Simulation summary

Formula & Space group & Functional & Remark & Electron band mass [m_e] \\
\hline
Hg1 Mg1 Te4 Zn2 & P-4m2, No. 115 & r2SCAN+D4 & - & 0.10 \\
Cd2 S7 Zn5 & R3m, No. 160 & r2SCAN+D3(BJ)-ATM & - & 0.19 \\
Cd2Hg2SSe3 & P3m1 & HSE06 hybrid DFT & - & 0.06 \\
Cs1 F3 K2 & P-3m1, No. 164 & DFT (PBEsol) & - & 0.46 \\
Cd1 Hg1 Mg1 S4 Zn1 & Pm, No. 6 & r2SCAN meta-GGA & - & 0.18 \\
Hf1 O6 Sn1 Sr2 & C2/m, No. 12 & TASK & - & 0.50 \\
Li2 Na1 P1 & R3m, No. 160 & DFT-LDA & - & 0.17 \\
Cd2 Mg3 S6 Zn1 & P1, No. 1 & HSE06 hybrid DFT & - & 0.23 \\
Mg2 N4 Si1 Sn1 & I-42m, No. 121 & DFT (PBEsol) & - & 0.23 \\
BiScSb2S6 & R3m & HSE06+D3(BJ) & - & 0.27 \\
Mg2AlNbO6 & Fm-3m & HSE06 hybrid DFT & - & 0.34 \\
Ga4AlSb5 & I-4 & DFT-LDA & - & 0.02 \\
Ca1 Cu2 Ge1 S4 & I222, No. 23 & r2SCAN meta-GGA & doubtful & 0.74 \\
Ba1 Mg1 Se3 Zn1 & Cmcm, No. 63 & DFT (PBEsol) & - & 0.37 \\
Ac1 Na2 S1 Te3 Y1 & Pm, No. 6 & HSE06 hybrid DFT & - & 0.48 \\
Cd6 S2 Se3 Te1 & P31m, No. 157 & HISS & - & 0.14 \\
Gd1 In1 O3 & R-3c, No. 167 & DFT (PBEsol) & - & 0.39 \\
Cd3 Se1 Te3 Zn1 & R3m, No. 160 & r2SCAN meta-GGA & - & 0.10 \\
Br6 Na1 Pb1 Tl1 & P312, No. 149 & DFT-LDA & - & 0.65 \\
Br4 Cs2 F2 Ge1 Sn1 & Pm, No. 6 & DFT (PBEsol) & - & 0.55 \\
Cs1 Cu4 Rb1 S8 V2 & Pm, No. 6 & r2SCAN meta-GGA & - & 3.47 \\
Cs2 N2 S1 & R-3m, No. 166 & DFT-LDA & - & 0.79 \\
Br1 Cs2 I4 O1 Ta1 & I4mm, No. 107 & DFT (PBEsol) & doubtful & 0.72 \\
Co1 Nb1 Pb1 & F-43m, No. 216 & DFT (PBEsol) & - & 1.33 \\